First-principles data

According to DFT-HSE06, Tl2CuAsO4 (P21) has a cell length a of 6.645 Å, a b lattice parameter of 5.430 Å and a c-axis lattice parameter of 8.982 Å.

At the DFT-r2SCAN level, an arsenic-on-selenium substitution in Tl2MgSiSe4 (I-42m, tetragonal) (1 out of 16) shows a calculated max. energy gap near E_F of 0.837 eV and a calculated energy of the lowest unoccupied state relative to the highest occupied state of 0.000 eV.

According to DFT-HSE06, PdFeCl4 (I-4) has a calculated max. energy gap near E_F of 2.266 eV, a calculated energy of the lowest unoccupied state relative to the highest occupied state of 2.266 eV and a highest spin magnetic moment among all atomic sites of 3.621 μB.

At the MACE-MPA-0 (machine-learned potential) level, Al5P3AsSb (R3m, rhombohedral) shows a lowest optical phonon frequency at Γ (imaginary shown as negative) of 50.80 cm⁻¹.